Q: What does r2SCAN+rVV10 give for an OSZn2(101) slab in No. 122?
A: The surface energy per unit area is 1.03 J m-2.

Task: estimate the DFT-r2SCAN result for a MnNi3ScZr(01-12) slab in No. 160.
Answer: surface energy per unit area 1.98 J m-2